DFT results

Ti on Hf's site next to interstitial O in HfO2 (Pca21) (charge +1, spin 1/2, about C1 symmetry, nucleus: O with 3 Hf at 2.05 to 2.13 Å and 1 Ti at 2.70 Å, 2.52 Å from the atom with the most spin) was studied in hybrid DFT (HSE06) (remark: this charge is never the stable one; the electron may be partly the host's own), where its smallest-magnitude principal value of the ¹⁷O hyperfine tensor equals -3.37 MHz, its ¹⁷O HFC principal value Aii (second largest in magnitude) equals -3.47 MHz, its principal component of A(¹⁷O) with the largest absolute value equals -16.1 MHz and its core spin-polarisation contribution to A_iso(¹⁷O) equals 3.17 MHz.